{"compound": "YCo(CN)6", "space_group": "P63/mmc", "method": "HSE06", "calculated smallest valence-to-conduction band separation at the same k-point [eV]": 6.25, "calculated fundamental gap including spin–orbit effects [eV]": 6.08}
{"compound": "BaCaIn2Cl6", "space_group": "No. 146", "method": "r2SCAN+rVV10 shifted to the HSE06 gap", "threshold energy for direct absorption of 1 per micrometer [eV]": 4.18, "calculated onset energy in excess of the band gap Eg [eV]": 0.16, "threshold energy for direct absorption of 10 per micrometer [eV]": 4.27, "optical absorption coefficient for vertical transitions at a wavelength of 589 nm [per μm]": 0.00, "ideal solar cell efficiency for a 0.5 μm thick absorber with direct absorption only [%]": 0.0}
{"compound": "La3IrIn2", "space_group": "No. 65", "method": "r²SCAN", "real relative permittivity (n² − k²) at 633 nm": -2.3, "imaginary permittivity ε″ at 633 nm": 22}
{"compound": "Ca3FeRhO6", "space_group": "R-3c", "method": "r2SCAN+U", "Rh–O nearest-neighbor distance [Å]": 2.02, "Fe–O nearest-neighbor distance [Å]": 2.08, "Ca–O nearest-neighbor distance [Å]": 2.31}
{"compound": "PbNbS2", "space_group": "P63/mmc", "method": "r²SCAN", "real relative permittivity (n² − k²) at 633 nm": 5.4, "imaginary permittivity ε″ at 633 nm": 10}
{"compound": "Mn2Ti3Sb(PO4)6", "space_group": "R3", "system": "121Sb Mössbauer spectrum", "method": "r²SCAN", "δIS (Sb, rel. to InSb) [mm/s]": -10.15, "antimony nuclear quadrupole coupling e²Qq [mm/s]": 1.65, "Vzz at the Sb nucleus [×10²¹ V/m²]": -3.77, "asymmetry parameter of the electric field gradient at Sb": 0.00}
{"compound": "RbKMn2Br6", "space_group": "No. 15", "method": "r2SCAN+U+rVV10", "average partial charge on rubidium by Bader partitioning [e]": 0.86, "average partial charge on potassium by Bader partitioning [e]": 0.84, "average partial charge on manganese by Bader partitioning [e]": 1.32, "average partial charge on bromine by Bader partitioning [e]": -0.72}
{"compound": "Ba3ScIn4", "space_group": "No. 123", "method": "r²SCAN", "ρλ figure of merit along the worst transport axis [×10⁻¹⁶ Ω m²]": 47.8}
{"compound": "TaCoRhCu", "space_group": "No. 47", "method": "r²SCAN", "bare plasma frequency ωpl [eV]": 3.15, "√⟨v_F²⟩ [×10⁵ m/s]": 5.53, "bulk resistivity × electron mean free path [×10⁻¹⁶ Ω m²]": 29.9, "lowest free-carrier plasma energy [eV]": 2.88, "maximum Drude plasma frequency [eV]": 3.31, "resistivity scaling figure of merit ρλ for the best axis [×10⁻¹⁶ Ω m²]": 27.4}
{"compound": "LaYMg2Ni8", "space_group": "No. 160", "method": "r²SCAN", "bulk modulus B0 [GPa]": 125}
{"compound": "K3FeOs2O9", "space_group": "No. 164", "method": "r2SCAN+U", "g(EF) [per eV per atom]": 0.33}
{"compound": "Na4CrSbO6", "space_group": "No. 5", "method": "r2SCAN+U", "calculated band gap [eV]": 2.97}
{"compound": "LaAgAuIn", "space_group": "No. 216", "method": "r²SCAN", "stiffness coefficient c11 [GPa]": 104, "stiffness coefficient c12 [GPa]": 66.3, "stiffness coefficient c44 [GPa]": 17.4}
{"compound": "Nb5Co4P4", "space_group": "I4/m", "method": "r²SCAN", "ρλ figure of merit along the worst transport axis [×10⁻¹⁶ Ω m²]": 28.4, "current spin polarization [%]": 0.0}
{"compound": "MgScHf2N4", "space_group": "No. 74", "method": "r²SCAN", "stiffness coefficient c11 [GPa]": 435, "stiffness coefficient c12 [GPa]": 91.6, "stiffness coefficient c13 [GPa]": 127, "stiffness coefficient c22 [GPa]": 473, "stiffness coefficient c23 [GPa]": 115, "stiffness coefficient c33 [GPa]": 429}
{"compound": "BaCoGe", "space_group": "No. 67", "method": "r2SCAN+rVV10", "average partial charge on barium by Bader partitioning [e]": 0.94, "average partial charge on cobalt by Bader partitioning [e]": -0.10, "average partial charge on germanium by Bader partitioning [e]": -0.85}